[r²SCAN] rhombohedral Hf2MnAl3 in R-3m, #166: states at the Fermi level = 0.67 per eV per atom